{"compound": "K2HOCl", "space_group": "P21/m", "system": "-1% uniaxial strain along [001]", "method": "r²SCAN", "static permittivity": 5.8}